Calculated properties

crystal & space group & system & method & remark & result \\
\hline
amorphous InGaZnO4 (cooled at 3 K/ps) & - & Zn atom (bonded to 4 O; 2.81 Å from the defect) at an O vacancy (charge +2; the missing O was bonded to 1 Ga and 2 Zn; nearest metals Zn at 2.2 Å, Ga at 2.7 Å, Zn at 2.8 Å, Zn at 3.0 Å and Ga at 3.5 Å) & r2SCAN & such values missed their lab check; a learned potential made the glass; includes a lasting rearrangement of the glass & ⁶⁷Zn NMR quadrupolar coupling parameter C_Q -12.1 MHz; EFG asymmetry parameter η 0.84 \\
amorphous indium zinc oxide with an atomic In:Zn ratio of 5:1 & - & O atom (neighbours In at 2.04 Å (which has 5 O), In at 2.12 Å (5 O), In at 2.27 Å (6 O), Zn at 2.35 Å (5 O); 2.58 Å from the defect) at an O vacancy (charge +2; the missing O was bonded to 3 In and 1 Zn; nearest metals Zn at 2.1 Å, In at 2.4 Å, In at 2.5 Å, In at 2.6 Å and In at 3.1 Å) & HSE06 on r2SCAN geometries & such values missed their lab check; a learned potential made the glass & ¹⁷O quadrupole coupling C_Q (eQV_zz/h) -4.01 MHz; EFG asymmetry parameter η 0.66 \\
clean alpha-Al2O3 (1-102) & - & ordered monolayer of C6H6O (R-OH → RO* + H*, R = phenyl, H* on a surface anion) & optB88-vdW on rev-vdW-DF2 geometries & not checked against measurements; a small difference, which magnifies errors & ΔE_rxn per additional molecule for a coverage change from 2.74 to 4.11 nm⁻² (exothermic if negative) -2.3 eV \\
clean GaN(10-10) slab & - & Ge atom (in GeH3; bonded to 3 H, and to N of the surface) of reacted GeH4 (split into GeH3 (on N) and H (on Ga)), θ = 1.01 nm⁻² & PBEsol ΔSCF on r2SCAN+rVV10 geometries & its lab check passed, but had no case like this; a 3p hole stands in for the 3d one; other products may be lower & E_B(Ge 3d5/2) (adsorbate-free surface E_vac = 0, calibrated to one experimental line) 35.98 eV \\
gas-phase dissociation FeCp(SiH3)(CO)2⁺ → Fe(SiH3)(CO)2⁺ (rearranged) + Cp & - & - & ωB97M-V//ωB97X-D3(BJ) & not checked against measurements; the double hybrid and the other functionals disagree; spin-contaminated & dissociation energy at 0 K 3.83 eV \\
Q³ α-cristobalite SiO2(101) surface (4.9 SiOH nm⁻²) & - & band of the Si-O stretch of OH bonded to Si (one mode per cell) at the reacting site after the step O-SiMe3* + InMe3 → O-InMe2* + SiMe4 (earlier: SiMe3(NMe2) binds at O-H and loses NMe2 as HNMe2), 1.6 nm² surface cell & r2SCAN+rVV10 & not checked against measurements; the product may have lower forms & per-cell infrared absorption intensity for light polarized normal to the surface 49 km/mol \\
unpassivated GaSb(110) surface & - & etch step CH3Cl(g) → CH3 (on 1 Sb) + Cl (on 1 Ga) (CH3Cl breaking its C-Cl bond), cell area 1.58 nm² & r2SCAN+rVV10 & charges from the smooth valence density & total Bader charge of the gas-derived atoms at the transition state -0.23 e; combined Bader charge of the atoms originally in the gas phase, with the products still adsorbed -0.86 e \\
Br-covered Mo(100) at a coverage of 5.1 Br atoms/nm², starting from the clean surface & - & 0.79 nm² supercell & r2SCAN+rVV10 & r2SCAN+rVV10's magnetism here may be an artefact; this method missed its lab check on level shifts & work function 4.58 eV; change in work function from the unmodified surface 0.42 eV \\
fluorinated (010)-oriented beta-phase Ga2O3, fluorine areal density 11.6×10¹⁴ cm⁻² & - & ligand transfer F* + B(NMe2)3 → NMe2* + BF(NMe2)2, which hands NMe2 to a top Ga atom (originally bonded to 3 F and 2 O), 1.37 nm² supercell & HSE06-D3(BJ)//r2SCAN+rVV10 & r2SCAN+rVV10 missed its lab check on barriers; a lower path may exist; the surface is metastable, as it has a lower form & E_a from the adsorbed state 0.83 eV; transition-state energy relative to the separated reactants -0.39 eV; reverse barrier from the adsorbed products 1.36 eV \\
gaseous PHBr2 & - & name: dibromophosphine & G0W0@ωB97X-D3(BJ)//ωB97X-D3(BJ) & not checked against measurements & BE of occupied level 8 (levels counted from the highest, degeneracies grouped) 24.5 eV; BE of occupied level 9 (levels counted from the highest, degeneracies grouped) 25.6 eV \\
β-Si3N4(0001) with 6.0 F and 6.0 NH per nm² & - & ligand transfer F* + AlCl2(CH3) → Cl* + AlFCl(CH3), which hands Cl to a top Si atom (originally bonded to 3 N and 1 F), 1.50 nm² cell & r2SCAN+rVV10 & not checked against measurements & ΔE_ads before reaction (negative if bound) -0.94 eV; energy change of reaction, separated reactants to products after desorption 0.42 eV; ΔE from separated reactants to adsorbed products, prior to desorption -0.60 eV; desorption energy of the product molecule 1.02 eV \\
zinc-blende GaAs & F-43m & B on Ga's site next to Ga on As's site, charge -1, spin 1/2, about Cs symmetry, nucleus: As with 4 Ga at 2.46 Å, 8.01 Å from the atom with the most spin, mean of 2 alike & HSE06 & - & Voronoi spin population of the atom 0.020 electrons; s contribution to the site's PAW-sphere spin magnetisation 0.001 electrons; p-orbital spin population in the atom's PAW sphere 0.011 electrons \\
tetragonal SrTiO3 & I4/mcm & Os on Ti's site, charge -1, spin 1/2, about C4h symmetry, nucleus: Os with 6 O at 1.99 to 2.02 Å, part of the defect and with the most spin & r2SCAN on HSE06 geometries & some of the distortion may be the host's own & Voronoi spin population of the atom 0.730 electrons \\
polar Pca2_1 HfO2(001) slab between the Ta faces of two TaN(111) electrodes shorted together & - & 8 cation layers thick, TaN (NaCl structure) strained to the film's in-plane lattice, single-domain state, abrupt interfaces, polarization zero at cubic fluorite & RPBE on r2SCAN+rVV10 geometries & the same calculation in r2SCAN+rVV10 missed its lab check; an electrode reconstructed; includes any change in the interface's bonding & electron barrier with polarization pointing away from the electrode minus that with it pointing toward the electrode -0.81 eV \\
the gas-phase dissociative ionization e⁻ + ScH(NEtMe)2 → Sc(NEtMe)2 + H⁺ + 2 e⁻ & - & - & r2SCAN-D4//ωB97X-D3(BJ) & not checked against measurements & thermodynamic threshold energy at 0 K 16.67 eV \\
ordered AlSb0.5As0.5 & P-4m2 & Ge substitutional on As (Ge(As)), chemically ordered alloy & r2SCAN+rVV10 & - & germanium Bader net charge at a total defect charge of 0 -2.17 e; germanium Bader net charge at a total defect charge of -1 -2.28 e \\
4H-SiC & - & Al-Ge pair (Al(Si)–Ge(Si)), hh configuration (hexagonal Si site + hexagonal Si site), total magnetic moment 1 μB for q = 0 and 0 μB for q = -1 & HSE06 & the pair isn't bound at some charges; such values missed their lab check & ħω_eff, charge state q = 0, along the 0/-1 configuration coordinate 49 meV; relaxation energy in charge state -1, from the equilibrium geometry of charge state 0 0.20 eV; Huang–Rhys S of the final charge state -1 after a vertical transition at the geometry of charge state 0 2.4; ħω_eff, charge state q = -1, along the 0/-1 configuration coordinate 64 meV; full width at half maximum of the emission band at 0 K for electron capture at charge 0 0.33 eV \\
H loss from cyclo[C(CH2CH3)CH2CH2CH2CH2]* to the surface, giving cyclo[C(CH2CH3)CH2CH2CH2CH]* + H*, on Co/Si-terminated CoSi2(110) & - & - & optB88-vdW//rev-vdW-DF2 & not checked against measurements & energy change of the surface reaction, each species adsorbed on its own -0.17 eV \\
a-InGaZnO (In:Ga:Zn = 5:1:6) & - & O atom (neighbours Zn at 1.96 Å (which has 4 O), Zn at 2.02 Å (4 O), Zn at 2.08 Å (3 O), In at 2.26 Å (6 O); 2.35 Å from the defect) at an O vacancy (charge 0; the missing O was bonded to 4 Zn; nearest metals Zn at 1.6 Å, Zn at 1.6 Å, Zn at 1.7 Å, Zn at 2.1 Å and Ga at 3.5 Å) & HSE06 ΔSCF on r2SCAN geometries & not checked against measurements; a learned potential made the glass & O 1s core-level shift (CLS) from the mean O binding energy in the pristine film -0.01 eV \\
wurtzite ZnO & P63mc & B on O's site, charge +3, B relaxed off the site, like an interstitial beside a vacancy & HSE06 & from a small supercell, whose images affect the defect strongly & d(B–O) for the nearest O atom among the neighbours of B and of its original site 1.39 Å; B–O distance for the 2nd to 3rd nearest O atoms among the neighbors of B and of its initial site 1.41 Å; d(B–Zn) for the nearest Zn atom among the neighbours of B and of its original site 2.34 Å; B–Zn distance for the 2nd nearest Zn atom among the neighbors of B and of its initial site 2.73 Å; boron–zinc separation for the 3rd to 4th closest Zn atoms in the combined coordination environment of B and its starting site 2.81 Å; 5th shortest B···Zn contact distance among Zn atoms adjacent to B or to its initial position 4.52 Å \\
the reaction SiBrCl2* → SiCl2* + Br* on Si-terminated ZrSi2(021) (axes c < a < b) & - & - & RPBE//rev-vdW-DF2 & - & forward barrier E_a,fwd, referenced to the adsorbed reactant 0.47 eV \\
deprotonation of aqueous [Ru(C3H4N2)2(H2O)4]³⁺ to give [Ru(C3H4N2)2(OH)(H2O)3]²⁺ and H⁺ & - & ligand, in any protonation state: imidazole & ωB97M-V/C-PCM//B3LYP-D4 with no outer waters and a literature proton hydration energy & the same calculation in ωB97M-V/SMD missed its lab check & pKa (25 °C) -11.5 \\
Mg substituted at the Ir position in non-crystalline Ir45Ta55 & - & averaged over sites & PBEsol on r2SCAN geometries & not checked against measurements; a learned potential made the glass; only 1 site gave a value; sites were chosen for an easy hop of the host's atom & jump barrier into an adjacent iridium vacancy 0.88 eV \\
Al2O3/GaN(0001) interface & - & O atom (bonded to 3 Al at 1.79 to 1.85 Å; 2.6 Å from the defect's centre; 1.1 Å into the amorphous Al2O3 from the interface at the N face (000-1) of GaN) at an N vacancy (charge +1; 0.9 Å into the GaN from the interface at the N face (000-1) of GaN) in a stack & PBEsol ΔSCF on HSE06 geometries & atoms' shifts narrowly missed their lab check; one small model of the interface; the glass has partly ordered & O 1s CLS vs. the same atom with the defect absent 0.80 eV; initial-state contribution to the O 1s core-level shift relative to the same atom without the defect 0.87 eV; final-state (screening) contribution to the O 1s binding energy shift relative to the same atom in the defect-free structure -0.07 eV \\
RhCl(PF3)2 adsorbed on the Rh(211) surface precovered with 7.3 × 10^14 CO/cm² & - & supercell area of 1.78 nm² & rev-vdW-DF2 & this method missed its lab check on clean surfaces; it may split as it lands & E_ads (negative if bound) -3.14 eV \\
p(2×2)-reconstructed Si(100) slab (initially adsorbate-free, tilted dimers) with H added at a surface density of 1.7 nm⁻² & - & recoil ejection of SiH from the surface, whole SiH group kicked along the outward surface normal, 3 Si–Si bonds to the surface, group's Si atom 1.38 Å below the topmost atom, 1.18 nm² cell, 0 K & r2SCAN & on a coarse k-mesh that may miss the band edges & calculated pre-kick E_gap of the slab 0.65 eV \\
interstitial O near the interface of amorphous HfO2 on monolayer WSe2 & - & 0.1 Å into the monolayer WSe2 from interface 1, bonded to 1 Hf + 1 Se at charge 0, bonded to 3 Hf at charge -2 & HSE06+D3(BJ) & one site in one model & net spin magnetic moment in charge state -1 1 μB; d(O–Hf), shortest bond of the O atom, q = -1 1.932 Å; Q(O) from IAO analysis, charge state -1 -0.77 e; Hirshfeld spin on the main spin-bearing atom, O, q = -1 0.28 μB \\
a-InGaZnO (In:Ga:Zn = 1:4:1) & - & 13 O atoms (those within 4 Å of the defect) at an O vacancy (charge +2; the missing O was bonded to 1 In and 2 Ga; nearest metals Ga at 2.6 Å, In at 2.6 Å, Ga at 2.8 Å, Ga at 3.0 Å and Ga at 3.2 Å) & r2SCAN & not checked against measurements; a learned potential made the glass; without the cell's charged background, about 0.2 eV higher per unit of positive charge & average defect-induced change in the initial-state O 1s binding energy of the same atoms 0.35 eV \\
S diffusion along the (10-12)[1-210] symmetric tilt grain boundary in hcp Ru & - & - & PBEsol & the same calculation in r2SCAN missed its lab check & energy of substitutional S above the most favourable S configuration there 0.00 eV; relative energy of the substitutional S–vacancy pair on Ru sites, referenced to the most stable S state there 0.92 eV; relative energy of the S interstitial or interstitialcy, referenced to the most stable S state there 0.80 eV \\
gaseous ZrCl4(py) & - & name: tetrachloro(pyridine)zirconium & G0W0@ωB97X-D3(BJ)//ωB97X-D3(BJ) & not checked against measurements & BE of occupied level 25 (levels counted from the highest, degeneracies grouped) 30.3 eV; BE of occupied level 26 (levels counted from the highest, degeneracies grouped) 38.3 eV \\
a-InGaZnO (In:Ga:Zn = 4:1:1) & - & In atom (neighbours O at 2.03, 2.09, 2.10, 2.17 and 2.22 Å; nearest metal In at 3.14 Å; 2.25 Å from the defect) at an O vacancy with one H 2.9 Å away (charge 0; as H on metal; the missing O was bonded to 3 In and 1 Zn; the metals nearest to the vacant site are In at 2.1 Å, In at 2.2 Å, Zn at 2.3 Å, In at 2.3 Å and In at 3.6 Å) & LAK on r2SCAN geometries & a learned potential made the glass; it may ionize in a larger cell; this form is never the stable one in HSE06 & atomic s spin population ρ_s in the PAW sphere 0.008 electrons; p-orbital spin population in the atom's PAW sphere 0.008 electrons; d spin density integrated over the atom's PAW sphere 0.005 electrons \\
B substituted for Si at the coincidence interface of tetragonal MoSi2(110) and the Ru(0001) surface & - & in place of silicon at 0.3 Å from the interface, solute coverage of one atom per 1.24 nm², 7 surface cells matched to 19, twisted by 4.2°, ruthenium under 1.6% and 1.3% strain & r2SCAN & not checked against measurements; an idealized interface, with no sites tried inside the Ru; the solute relaxes over 1 Å off that site & segregation energy from substitutional solution in the MoSi2 bulk (negative when the solute is bound) -0.38 eV \\